Q: What does DFT-PBEsol give for Mg2Zn3O5 (space group Imm2) (-1% biaxial strain in the (010) plane)?
A: The longest Zn–X distance (X = first-shell neighbor) is 1.977 Å and the strain along the (010) plane normal is 0.953 %.

Task: estimate the DFT-PBE result for Mg6CdZnO8 (space group C2/m, #12) (+1.5% strain applied along the [100] axis).
Answer: longest Zn–X distance (X = first-shell neighbor) 2.304 Å and average Poisson strain -0.304 %

Q: What does DFT-r2SCAN give for Na6ZnSn2 (space group C2/m, #12) ((010) plane strained biaxially by -2.4%)?
A: The longest Zn–X distance (X = first-shell neighbor) is 2.543 Å and the strain along the (010) plane normal is 0.920 %.

Q: What does DFT-PBEsol give for Sc3Zn2CdGa3O12 (space group Cm, #8) (-3% strain applied along the [010] axis)?
A: The longest Zn–X distance (X = first-shell neighbor) is 1.969 Å and the average Poisson strain is 1.004 %.

Task: estimate the DFT-PBEsol result for MgZnO2 (space group Pmmn, #59).
Answer: longest Zn–X distance (X = first-shell neighbor) 2.146 Å

Task: estimate the DFT-PBEsol result for HgZn3Se2Te2 (space group Pmm2, #25) (+0.5% strain applied along the [100] axis).
Answer: longest Zn–X distance (X = first-shell neighbor) 2.612 Å and average Poisson strain -0.157 %

Task: estimate the DFT-PBE result for CdZn3 (space group Pmm2, #25) (+0.8% strain applied along the [010] axis).
Answer: longest Zn–X distance (X = first-shell neighbor) 3.313 Å and average Poisson strain -0.314 %

Q: What does DFT-PBEsol give for HgZn4S3Se2 (space group Cm) (-1% biaxial strain in the (0001) plane)?
A: The longest Zn–X distance (X = first-shell neighbor) is 2.438 Å and the strain along the (0001) plane normal is 0.689 %.

Q: What does DFT-PBEsol give for Zn2SSe (space group Cm) (-0.5% biaxial strain in the (100) plane)?
A: The longest Zn–X distance (X = first-shell neighbor) is 2.434 Å and the strain along the (100) plane normal is 0.328 %.

Q: What does DFT-PBEsol give for Mg2CdZnS4 (space group Pm, #6) ((010) plane strained biaxially by +1.5%)?
A: The longest Zn–X distance (X = first-shell neighbor) is 2.376 Å and the strain along the (010) plane normal is -1.336 %.

Q: What does DFT-PBEsol give for MgZn2O3 (space group Cm) (-1.2% biaxial strain in the (100) plane)?
A: The longest Zn–X distance (X = first-shell neighbor) is 1.982 Å and the strain along the (100) plane normal is 1.405 %.

Task: estimate the DFT-PBEsol result for Zn3STe2 (space group C222, #21) ((001) plane strained biaxially by +2.4%).
Answer: longest Zn–X distance (X = first-shell neighbor) 2.636 Å and strain along the (001) plane normal -2.821 %

Q: What does DFT-PBEsol give for ZnV2O6 (space group C2, #5) (5 GPa)?
A: The longest Zn–X distance (X = first-shell neighbor) is 2.182 Å and the volumetric change is -21.50 %.

Task: estimate the DFT-PBE result for CdZn3S2Se2 (space group Cmm2) (+0.8% biaxial strain in the (100) plane).
Answer: longest Zn–X distance (X = first-shell neighbor) 2.491 Å and strain along the (100) plane normal -0.613 %

Task: estimate the DFT-PBEsol result for CdZn2O3 (space group Imm2, #44).
Answer: longest Zn–X distance (X = first-shell neighbor) 1.980 Å

Q: What does DFT-PBEsol give for Pt3Zn3Sb2 (space group Pmm2, #25) (4 GPa)?
A: The longest Zn–X distance (X = first-shell neighbor) is 3.074 Å and the volumetric change is -3.168 %.

Task: estimate the DFT-r2SCAN result for CdZnTe2 (space group Pmn21, #31) ((001) plane strained biaxially by +1%).
Answer: longest Zn–X distance (X = first-shell neighbor) 2.702 Å and strain along the (001) plane normal -0.654 %

Task: estimate the DFT-PBE result for Pb4Zn2SeTe5 (space group Pm, #6) ((010) plane strained biaxially by -1.6%).
Answer: longest Zn–X distance (X = first-shell neighbor) 2.728 Å and strain along the (010) plane normal 0.887 %

Task: estimate the DFT-PBEsol result for ZnC2Se2 (space group Pc, #7) ((010) plane strained biaxially by -1.2%).
Answer: longest Zn–X distance (X = first-shell neighbor) 2.491 Å and strain along the (010) plane normal 0.848 %

Task: estimate the DFT-PBEsol result for Cu3Zn2Al5 (space group Cm) (+2.4% uniaxial strain along [001]) (remark: doubtful).
Answer: longest Zn–X distance (X = first-shell neighbor) 2.835 Å

Task: estimate the DFT-PBE result for Mg3Cd3Zn2S8 (space group C2/m, #12) (1.5 GPa).
Answer: longest Zn–X distance (X = first-shell neighbor) 2.610 Å and volumetric change -1.891 %

Task: estimate the DFT-PBEsol result for Cd2ZnS2Se (space group Imm2, #44) (+2% strain applied along the [100] axis).
Answer: longest Zn–X distance (X = first-shell neighbor) 2.469 Å and average Poisson strain -0.687 %

Task: estimate the DFT-PBE result for Zn6S5Te (space group Cm) (+1% uniaxial strain along [100]).
Answer: longest Zn–X distance (X = first-shell neighbor) 2.614 Å and average Poisson strain -0.280 %

Task: estimate the DFT-PBEsol result for CdZnSnO4 (space group Imma, #74).
Answer: longest Zn–X distance (X = first-shell neighbor) 2.081 Å